Calculations on Hf₃P in Cmcm, #63 with r2SCAN+SOC yield a D(E) averaged from about 0.4 eV below to about 0.4 eV above E_F of 0.586 states/eV per atom.